Boltzmann equation in the hybrid HSE06 run on CuCd2AlSe4 (I-4) finished: share of the lattice thermal conductivity that is tunnelling between modes at 300 K by the Boltzmann equation in HSE06 = 2.53 %, ratio of the best direction's lattice thermal conductivity to the worst's at 300 K by the Boltzmann equation in HSE06 = 1.18, lattice thermal conductivity in its worst direction at 300 K by the Boltzmann equation in HSE06 = 3.60 W/(m K), mean width of the phonons, as a share of their frequency, in HSE06 at 300 K = 2.4 %, mean lattice thermal conductivity at 300 K by the Boltzmann equation in HSE06 = 4.04 W/(m K)
Boltzmann equation in the hybrid HSE06 run on chalcopyrite magnesium silicon arsenide finished: share of the lattice thermal conductivity that is tunnelling between modes at 300 K by the Boltzmann equation in HSE06 = 0.63 %, ratio of the best direction's lattice thermal conductivity to the worst's at 300 K by the Boltzmann equation in HSE06 = 1.00, lattice thermal conductivity in its worst direction at 300 K by the Boltzmann equation in HSE06 = 19.94 W/(m K), mean width of the phonons, as a share of their frequency, at 300 K by the Boltzmann equation in HSE06 = 0.53 %, mean lattice thermal conductivity in HSE06 at 300 K = 19.97 W/(m K)
Boltzmann equation in the hybrid HSE06 run on double perovskite Sr2ScSbO6 (P21/c) finished: share of the lattice thermal conductivity that is tunnelling between modes at 300 K by the Boltzmann equation in HSE06 = 14.00 %, ratio of the best direction's lattice thermal conductivity to the worst's at 300 K by the Boltzmann equation in HSE06 = 1.09, lattice thermal conductivity in its worst direction at 300 K by the Boltzmann equation in HSE06 = 3.51 W/(m K), mean width of the phonons, as a share of their frequency, at 300 K by the Boltzmann equation in HSE06 = 2.50 %, mean lattice thermal conductivity in HSE06 at 300 K = 3.63 W/(m K)
Boltzmann equation in the hybrid HSE06 run on Sc2HfO5 (Cmc21) finished: share of the lattice thermal conductivity that is tunnelling between modes at 300 K by the Boltzmann equation in HSE06 = 3.04 %, ratio of the best direction's lattice thermal conductivity to the worst's at 300 K by the Boltzmann equation in HSE06 = 1.39, lattice thermal conductivity in its worst direction at 300 K by the Boltzmann equation in HSE06 = 10.20 W/(m K), mean width of the phonons, as a share of their frequency, at 300 K by the Boltzmann equation in HSE06 = 1.72 %, mean lattice thermal conductivity in HSE06 at 300 K = 12.7 W/(m K)
Boltzmann equation in the hybrid HSE06 run on Rb3AuPb4 (Pmmn) finished: share of the lattice thermal conductivity that is tunnelling between modes at 300 K by the Boltzmann equation in HSE06 = 14.90 %, ratio of the best direction's lattice thermal conductivity to the worst's at 300 K by the Boltzmann equation in HSE06 = 2.53, lattice thermal conductivity in its worst direction at 300 K by the Boltzmann equation in HSE06 = 0.23 W/(m K), mean width of the phonons, as a share of their frequency, at 300 K by the Boltzmann equation in HSE06 = 6.57 %, mean lattice thermal conductivity in HSE06 at 300 K = 0.352 W/(m K)